Simulation summary

monoclinic HfO2, rhenium atom occupying a hafnium lattice site, net charge +3 e; r²SCAN; Bader charge of O (one atom 1.8 Å from the defect's centre) -1.03 e; Bader charge of O (one atom 1.9 Å from the defect's centre, the lower in value of 2 sorts there) -1.12 e; Bader charge of O (one atom 1.9 Å from the defect's centre, the higher in value of 2 sorts there) -1.03 e; Bader charge of O (mean over 2 atoms 2.0 Å from the defect's centre) -1.15 e; Bader charge of O (mean over 2 atoms 2.2 Å from the defect's centre) -1.25 e; Bader charge of Hf (one atom 3.4 Å from the defect's centre) 2.66 e
Ge(111):H (1 H per top Ge), etch step (*Ge)GeCl3 + H2O(g) → *GeH + GeCl3(OH)(g) (H2O breaking the last Ge-Ge back bond), lateral cell size: 1.25 nm²; r²SCAN+rVV10 (remark: its k-points omit Γ, so the gap may be too wide); lowest unoccupied level of the slab (after the step, with any gaseous product gone, relative to vacuum) -3.20 eV
W substituting for Al at the Σ7 (321)[-111] symmetric tilt grain boundary in CsCl-type RuAl, 1.0 solute atoms per nm²; RPBE (remark: not checked against measurements; the solute's site lies off the boundary plane); segregation energy from the same sort of site in bulk RuAl (negative if bound) (most stable site) 0.19 eV
atomic Cl adsorbate on Si-terminated NiSi2(111) with a preadsorbed Cl density of 8.7 per nm², periodic surface cell of 1.15 square nanometres; rev-vdW-DF2 (remark: the surface itself rearranges; the layer rearranges into a higher form than its reference, and a lower one may exist); net Bader charge on the adsorbate -0.69 e; work function change on adsorption -0.05 eV; highest harmonic wavenumber of the adsorbate 332 cm-1
Hf diffusion along the coincidence-site-lattice interface between Rh(111) and Al-terminated α-Al2O3(0001), 3:1 coincidence cell, rotation angle 30°, Al2O3 strained by -2.2% and -2.2%; r²SCAN (remark: this method missed its lab check; an idealized interface; the cell's two interfaces act on each other across the thin layer); energy of the substitutional Hf above the most stable state of Hf there 0.00 eV; energy of the pair of substitutional Hf and a vacancy on Rh sites above the most stable state of Hf there 0.68 eV
bulk ZnTe (F-43m) in which In substitutes for 6.25% of the Zn (N_In = 1.1×10²¹ cm⁻³), ordered neutral dopants, r2SCAN+rVV10 lattice parameters of the pristine host, spin-orbit coupling neglected; LAK on r²SCAN geometries (remark: not checked against measurements; its carriers are neither clearly free nor bound); energy of the conduction valley at L relative to the band edge (undoped host) 0.256 eV
gaseous CH2I2, name: diiodomethane; binary-encounter-Bethe (BEB) theory on Hartree-Fock orbitals with an ωB97M-V threshold (remark: this method missed its lab check); peak total electron-impact ionization cross section 13.0 Å²
2H-AlN, complex formed by a vacant aluminum site and a silicon atom occupying an aluminum lattice site, spin-polarized, total moment 1 μB at charge state -1 and 0 μB at charge state -2, not the lowest-energy structure but a metastable one at charge state -1; HISS (remark: this method missed its lab check); transition level above valence band (-1/-2) 3.00 eV; transition level below conduction band (-1/-2) 3.62 eV
hydroxyl-terminated α-Al2O3(0001) at a bridging OH coverage of 15.3 nm⁻², Al atom (in C2H6AlO; bonded to O and C, and to 2 O of the surface) of the adsorbed product of the step O-AlMe2* + H2O2 → O-AlMe(OMe)* + H2O (earlier: AlMe3 monomer binds at O-H and loses Me as CH4), adsorbate coverage of 0.73 per nm²; r²SCAN on r²SCAN+rVV10 geometries (remark: the product may have lower forms); Bader charge of Al (ground state) 2.42 e; Bader charge of Al (with the core hole, counting its charge) 2.75 e; adsorbate's gain of Bader electrons with the core hole (which overstates the charge transfer) 0.27
(001) face of bare monoclinic ZrO2, ordered monolayer of the phosphonic acid C18H39O3P (R-PO(OH)2 → RPO3H* + H*, R = octadecyl, H* on a surface anion), Γ = 2.48 molecules nm⁻², 2/cell; optB88-vdW on rev-vdW-DF2 geometries (remark: this kind of calculation missed its lab check; such changes were mostly too negative; the surface may rebuild to a lower form; protons moved, so the layer isn't quite the equation's product; includes a rearrangement of the surface); change in work function on coating (the step in the vacuum level, with no band bending) -1.51 eV
silicon-doped 2H-WS2 (P63/mmc) at a doping level of 7.7×10²⁰ atoms/cm³ (2.08% S-site substitution), layered bulk crystal, periodic neutral dopants, pristine r2SCAN+rVV10 cell, no SOC; LAK on r²SCAN+rVV10 geometries (remark: not checked against measurements); energy of the conduction valley at 0.25 of the way from K to H relative to the band edge (undoped host) 0.163 eV; change on doping in the energy of the conduction valley at 0.25 of the way from K to H relative to the band edge 0.027 eV
InGaZnO4 quenched into the amorphous state at 3 K ps⁻¹, O atom (neighbours Ga at 1.86 Å (which has 4 O), In at 2.08 Å (5 O), In at 2.17 Å (6 O)), defect-free, melt-quenched sample 8, broadened by 1 eV, energy scale aligned to the experimental peak of ZnO; r²SCAN with a full core hole (remark: not checked against measurements; a learned potential made the glass); peak cross-section of the O K-edge absorption (1st of 2 peaks) 0.97 Mb; peak cross-section of the O K-edge absorption (2nd of 2 peaks) 1.08 Mb